First-principles data

formula, symmetry, case, theory, surface energy [J/m²]
InAl₂P₂As (010) surface, Cm, 6.0 Å film, PET-OMat-S (machine-learned potential), 0.8